Simulation summary

[HSE06] Na3InCr2Se6 (C2/m): computed min. direct gap = 2.06 eV
[HSE06] Mg5(BO3)3F (Pnma, No. 62): computed min. direct gap = 7.56 eV, computed band gap including spin-orbit coupling = 7.27 eV
[HSE06] Rb2ZrH6 (Ama2, No. 40): computed min. direct gap = 4.05 eV, computed band gap including spin-orbit coupling = 4.05 eV
[r²SCAN+rVV10] C16H15BrN2OS2 (P-1): computed min. direct gap = 2.28 eV